Calculated properties

When Li1 Na1 Se1 (No. 216) is calculated with r2SCAN meta-GGA, the energy of mixing from Li2Se and Na2Se in the Fm-3m structure is 56.38 meV/atom.